| crystal | space group | system | theory | remark | result |
|---|---|---|---|---|---|
| amorphous SiO2 with 4.1 OH per nm² | - | Hf atom (in a molecule with no bond to the surface; bonded to O and 11 C) of intact adsorbed Hf(MeCp)2Me(OMe), coverage 0.69 per nm² | r2SCAN ΔSCF on r2SCAN+rVV10 geometries | not checked against measurements; one small patch, and a learned potential made the glass; the surface is metastable, as it has a lower form; less sure for a transition metal in a compound | core-level Hf 4f7/2 binding-energy shift (relative to Hf bonded to O and 11 C in gaseous Hf(MeCp)2Me(OMe)) 0.48 eV; initial-state part of the Hf 4f7/2 shift (relative to Hf bonded to O and 11 C in gaseous Hf(MeCp)2Me(OMe)) 1.10 eV; final-state (screening) part of the Hf 4f7/2 shift (relative to Hf bonded to O and 11 C in gaseous Hf(MeCp)2Me(OMe)) -0.62 eV |
| L10 TiAl(111) with one adsorbed O atom per cell | - | cell cross-section parallel to the surface: 111 Å² | PBEsol + Boltzmann transport | the same calculation in r2SCAN missed its lab check on pure metals | complement of the specularity parameter, 1 - p (0 for specular scattering) 0.884; direction-averaged (ρ − ρ_bulk)·d per surface of a thick film 15.70 μΩ cm nm; (ρ − ρ_bulk)·d per surface of a thick film, current parallel to [1-10] 12.67 μΩ cm nm; (ρ − ρ_bulk)·d per surface of a thick film, current parallel to [11-2] 18.74 μΩ cm nm; diffuse scattering cross-section per defect, σ_diff 4.4 Å²; resistivity-thickness product increment from surface defects, per unit areal density (1 nm⁻²), referenced to the clean surface 0.78 μΩ cm nm |
| neutral complex [NbO(C2H3O2)(OH)2(H2O)] in water | - | distorted octahedral, singlet, ligand bound by 2 carboxyl O; ligand, in any protonation state: acetate | ωB97M-V/SMD//B3LYP-D4 with no outer waters | - | orbital energy of the HOMO -11.207 eV; lowest unoccupied MO energy (orbital may be spatially diffuse) 0.714 eV; ΔE_solv (continuum model) -95.2 kJ/mol; μ 5.18 D |
| a-InGaZnO4 model prepared by cooling at 3 K/ps | - | O atom (bonded to 3 In and 1 Ga; 2.53 Å from the defect) at an O vacancy holding one H (charge -1; as H on metal; the missing O was bonded to 2 In and 1 Zn; nearest metals In at 1.8 Å, In at 1.8 Å, Zn at 2.0 Å, Ga at 3.0 Å and Ga at 3.4 Å) | HSE06 on r2SCAN geometries | such values missed their lab check; a learned potential made the glass; metals trap two of the electrons, and in HSE06 such forms are almost never as stable as charge +1 | ¹⁷O QCC (C_Q) -3.19 MHz |
| sixth transition state in the aqueous cleavage of the Si-N bond of SiF3-N(SiH3)2 (a cluster model of silicon nitride) by H2PO4⁻ | - | 3 further explicit waters, etchant at 1 mol/L, associative path; at this point: Si-N breaks | ωB97M-V/SMD//B3LYP-D4 | - | Si-N Wiberg bond order (bond to the leaving group) 0.06; IAO partial charge of the central Si 1.99 e; IAO atomic charge on the departing N atom -1.18 e |
| Si(100)-(2×1):H surface (initially one H per dimer atom) with HF added at a coverage of 1.7 nm⁻² | - | recoil ejection of F from the surface, F knocked outward at 0° to the surface normal, starting 0.13 Å below the highest atom, 1 F-Si bond to the substrate, 1.18 nm² supercell at 0 K | r2SCAN molecular dynamics | not checked against measurements | estimated outward kinetic energy of the ejected F atom after a recoil of 7.781 eV 0.14 eV; estimated outward kinetic energy of the ejected F atom after a recoil of 9.093 eV 1.85 eV |
| perovskite LaAlO3 | - | (001) film at +1% biaxial strain, space group Imma, pseudocubic axes a ≤ b | r2SCAN+rVV10 | not checked against measurements | lattice constant a 3.819 Å; cell length b 3.819 Å; cell parameter along the c axis 3.749 Å; volume per f.u. 54.67 Å³; mean octahedron–anion–octahedron bond angle 170.1 deg |
| MoF6* + BH2* → MoF5* + BH2F* on Mo(110) | - | - | rev-vdW-DF2 | this method puts whole depositions too far uphill; an adsorbed state has a lower form, perhaps behind a barrier | energy of reaction with all species adsorbed separately -1.61 eV |
| a-GaZnO (Ga:Zn = 1:1) | - | O atom (bonded to 2 Ga and 1 Zn; 2.73 Å from the defect) at interstitial H (charge -1; as H on metal; nearest metals Zn at 1.7 Å, Zn at 1.8 Å, Ga at 2.5 Å, Zn at 3.1 Å and Ga at 3.3 Å) | r²SCAN | such values missed their lab check; a learned potential made the glass; usually not the lowest form at this charge | ¹⁷O QCC (C_Q) 5.98 MHz; electric field gradient asymmetry parameter 0.52 |
| ZrN | Fm-3m | F trapped at a vacancy of Zr, F next to 3 Zr and 4 N, including the vacancy's formation, F taken from F2 gas, removed Zr referred to the pure element | PBEsol on rescaled r2SCAN geometries | not checked against measurements | dissolution energy neglecting zero-point vibrations 2.09 eV; solution energy with zero-point vibrational energy (ZPVE) evaluated at the r2SCAN level 2.13 eV |
| CH3CH(CH3)NCH2 on Al/Ni-terminated NiAl(110) | - | - | rev-vdW-DF2 | - | ΔZPE of adsorption 0.03 eV; net Bader charge of the adsorbate -1.11 e; work function change upon adsorption at one adsorbate per 0.94 nm² -0.65 eV; top harmonic vibrational frequency of the adsorbed species 3012 cm-1 |
| bare (0001) face of ruthenium | - | reaction RuO4 → RuO3* + O* at a full inhibitor layer of hexafluoroacetylacetone (enol) (bound by Hhfac → C5HO2F6* + ½ H2; 2.5 per nm²), less one molecule per cell,, in-plane cell area 1.57 nm² | rev-vdW-DF2//r2SCAN+rVV10 | not checked against measurements; from a constrained structure, not a true saddle; the inhibitors move aside, over an unknown barrier | apparent barrier (transition state vs. separated reactants) -3.58 eV; Ea from the adsorbed state 0.42 eV; increase in TS energy caused by the inhibitor, relative to the uninhibited surface, each at its best site 0.96 eV |
| Sn at the coincidence-site interface joining Mo(001) to TiN(001) | - | 0.79 nm² of interface per solute atom, surface cell ratio 8:9, relative rotation 45°, residual TiN strain -0.7% / -0.7% | RPBE | not checked against measurements; an idealized interface, with no sites tried inside the TiN | segregation energy at the most stable site, relative to a substitutional site in bulk Mo (negative = favorable segregation) -1.21 eV |
| amorphous 4:2:3 indium-gallium-zinc oxide | - | O atom (bonded to 4 In; 3.23 Å from the defect) at an O vacancy (charge +2; the missing O was bonded to 2 In, 1 Ga and 1 Zn; nearest metals Zn at 1.8 Å, Ga at 2.5 Å, In at 2.6 Å, In at 2.7 Å and Zn at 3.5 Å) | r²SCAN | such values missed their lab check; a learned potential made the glass; the structure isn't a minimum in HSE06 | ¹⁷O QCC (C_Q) 1.30 MHz; electric field gradient asymmetry parameter 0.77 |
| the gas-phase reaction MoOF4 + Si(OH)3(Si(OH)3) → MoO(Si(OH)3)F3 + SiF(OH)3 | - | second reactant: a molecular model of an oxygen vacancy, which is an Si-Si bond; surface modeled: silica | transition-state theory with Eckart tunneling on PW6B95-D3(BJ)//ωB97X-D3(BJ) (ωB97X-V for some structures) | not checked against measurements; another of the model's groups binds in the highest saddle, which may lie too low | log₁₀ of the rate coefficient in cm³ molecule⁻¹ s⁻¹ at 100 °C in the high-pressure limit -23.8; log₁₀ of the rate coefficient in cm³ molecule⁻¹ s⁻¹ at 200 °C in the high-pressure limit -22.2; log₁₀ of the rate coefficient in cm³ molecule⁻¹ s⁻¹ at 300 °C in the high-pressure limit -21.2; log₁₀ of the rate coefficient in cm³ molecule⁻¹ s⁻¹ at 400 °C in the high-pressure limit -20.4 |
| reaction HCl* → Cl* + H* on Al-terminated θ-CuAl2(001) precovered with 9.6 Cl per nm² | - | slab cell with a surface area of 1.46 nm² | rev-vdW-DF2 | this method missed its lab check on clean surfaces' barriers; the layer has a lower arrangement that the search missed; the surface itself rearranges; may include a further rebuilding of the surface; the clean surface's value is doubtful | TS energy shift, covered minus clean surface, gas-referenced 0.43 eV |
| H-terminated Ge(100)-(2×1), one H per surface dimer atom | - | reaction Ge-H* + SiH3Cl → Ge-Cl* + SiH4, in-plane cell area 1.28 nm² | rev-vdW-DF2//r2SCAN+rVV10 | not checked against measurements | E(adsorbed products) − E(separated reactants) -0.13 eV; reaction energy including product desorption, relative to the separated reactants 0.01 eV; reaction energy for desorption of the gaseous product 0.15 eV |
| gas-phase dissociation CF3C≡CH⁺ → CF2CCH⁺ + F | - | parent molecule: 3,3,3-trifluoropropyne | ωB97M-V//ωB97X-D3(BJ) | not checked against measurements | reaction energy for dissociation at 0 K 1.46 eV |
| gaseous GaH(NMe2)⁻ | - | singlet, anion of: (dimethylamido)hydridogallium | ωB97X-D3(BJ) | - | net atomic charge of gallium in the Hirshfeld scheme -0.25 e; Hirshfeld charge on the terminal H atom bonded to the central Ga -0.26 e; Hirshfeld group charge q(NMe₂) -0.49 e |
| LiIr | P-6m2 | - | PBEsol + Boltzmann transport with electron-phonon scattering | the same calculation in r2SCAN missed its lab check | phonon-limited electrical resistivity along a at 295 K 5.82 μΩ cm; ρc(295 K), phonon-limited 1470 μΩ cm; electron-phonon resistivity ρe-ph at 295 K (inverse of the orientationally averaged conductivity) 8.71 μΩ cm; λ_mfp at 295 K, from ρλ/ρe-ph 8.08 nm |
| amorphous Al2O3 on amorphous InGaZn4O7 | - | O vacancy with added 2 H (charge +4; 0.3 Å into the amorphous InGaZn4O7 from the interface; nearest its centre are O at 0.6 Å, H at 1.5 Å and Zn at 1.8 Å) in a stack | PBEsol on HSE06 geometries | atoms' shifts narrowly missed their lab check; one small model of the interface; includes a wider rearrangement of the stack; atoms move off their sites; the passivant doesn't stay bonded at the defect | initial-state contribution to the defect-induced O 1s binding-energy shift of an atom 0.6 Å from the defect's center 2.42 eV; initial-state contribution to the defect-induced Zn 2p binding-energy shift of an atom 1.8 Å from the defect's center 1.38 eV; initial-state contribution to the defect-induced Al 2p binding-energy shift of an atom 2.1 Å from the defect's center 1.42 eV; initial-state contribution to the defect-induced O 1s binding-energy shift of an atom 2.4 Å from the defect's center 1.07 eV; initial-state contribution to the defect-induced O 1s binding-energy shift of an atom 3.1 Å from the defect's center 1.27 eV; initial-state contribution to the defect-induced In 3d binding-energy shift of an atom 3.2 Å from the defect's center 0.85 eV |
| gaseous NbCl5 | - | name: niobium pentachloride | ωB97X-D3(BJ) | - | net atomic charge of niobium in the Hirshfeld scheme 0.74 e; lowest Cl Hirshfeld atomic charge -0.18 e; max. Hirshfeld charge on one Cl atom -0.12 e |
| polar o-ZrO2 with 6.25% of the cations replaced by Gd and 1.56% of the O sites left vacant as compensation | - | film constrained in plane to the (111) net of the polar phase, biaxially strained by 0%, own lowest-energy orientation, alloy modeled by one Zr30Gd2O63 SQS | r²SCAN | not checked against measurements | energy relative to the polar orthorhombic Pca2_1 film -0.3 meV per formula unit |
| amorphous indium gallium oxide (In:Ga = 1:1 in atomic ratio) with interstitial hydrogen | - | number of atoms: 180, sample index: 2, Fermi level: CBM, reference: ½H2 | HSE06 (relaxed in HSE06) | a learned potential made the glass; not checked against measurements; includes a lasting rearrangement of the glass | lowest formation energy over all sites for a hydroxyl next to two trapped electrons at charge -1 0.58 eV |
| tungsten (W) | Im-3m | substitutional Se (Se_{W}) | LAK + defect scattering theory | spin-orbit coupling would change it | dilute-limit defect resistivity per at.% 12.5 μΩ cm per at.% |
| free-standing (111) slab of polar orthorhombic (Pca21) ZrO2 with 5 cation layers | - | bulk P along [001], H2O surface density of 4 per 46 Å² on each of the two faces | LDA on r2SCAN+rVV10 geometries | the same calculation in r2SCAN+rVV10 missed its lab check; includes the effect of the field from its faces' net charge | ΔE per adsorbed H2O with respect to the clean film (negative when adsorption is favored) -1.521 eV |
| rutile TiO2 with 1 Ta for Ti and 1 N for O in 16 formula units | - | lowest arrangement found, stress-free, space group Cm, the ideal rutile cell's axes a ≤ b | PBEsol on r2SCAN+rVV10 geometries | not checked against measurements | a-axis Born effective charge averaged over the Ti atoms 6.17 e; mean titanium dynamical effective charge along the b axis 6.17 e; average Born effective charge of Ti along the c axis 7.49 e; a-axis Born effective charge averaged over the Ta atoms 7.45 e; mean tantalum dynamical effective charge along the b axis 7.45 e; average Born effective charge of Ta along the c axis 9.02 e |
| α-AlF3(01-12) at its fivefold-coordinated site | - | ligand transfer F* + SnCl4 → Cl* + SnFCl3, which hands Cl to a top Al atom (originally bonded to 5 F), 1.92 nm² slab cell | r2SCAN+rVV10 | this method missed its lab check on barriers; a higher saddle may lie on the way; no saddle was found; the ligand ends on another atom | highest overall barrier between any state and a later state, with the desorption step counted 2.17 eV |
| clean RuAl(110) surface | - | F atom (bonded to Al and Ru of the surface) of reacted CF (split into C (on Al and Ru) and F (on Al and Ru)), surface concentration Γ = 1.00 nm⁻² | r2SCAN ΔSCF on r2SCAN+rVV10 geometries | its lab check passed, but had no case like this; other products may be lower | F 1s core-level binding energy relative to EF (calibrated against one experimental peak) 684.21 eV |
| β-silicon nitride | - | Au substitutional on Si (Au_{Si}), total spin moment of 2 μB in the +1 charge state and 1 μB in the 0 charge state | r²SCAN | the spin is unsure; from an extrapolated curve; such values missed their lab check | Franck–Condon relaxation energy in charge state +1 after a vertical transition from charge state 0 0.36 eV; SHR in charge state +1, from the geometry of charge state 0 5.8 |
| Cu(100) (clean surface) | - | ordered monolayer of the sulfonic acid C12H26O3S (R-SO3H → RSO3* + ½ H2, R = dodecyl), 1-molecule cell, 3.94 molecules/nm² | rev-vdW-DF2 | this kind of calculation missed its lab check | SAM thickness (uncoated surface's top atom to molecules' top atom, H atoms excluded) 14.0 Å |
| monoclinic hafnium oxide | P21/c | N–H defect pair (N_{O}–H_{i}), charge +2, at a 3-fold site of O, C1 symmetry, local vibrational mode: the 2nd highest of 3, a bend or wag of H across its bond to N | HSE06 at r2SCAN's lattice | - | harmonic frequency ω 1482 cm-1 |